Calculated properties

[PBEsol] C3 Mg1 Zn1 in P2/c, no. 13, 2 + 2 superlattice: mean atomic volume = 12 Å^3/atom